Formula  Symmetry  Functional  Average DOS within approximately ±0.2 eV of the Fermi level [states/eV per atom]  Hill-averaged shear modulus G_H [GPa]  VRH-averaged elastic modulus E [GPa]  Elastic modulus C11 [GPa]  Elastic modulus C12 [GPa]  Elastic modulus C13 [GPa]
Ti2Ni3Si4  P-3m1  PBEsol  0.438  70.75  184.0  261.0  93.09  108.4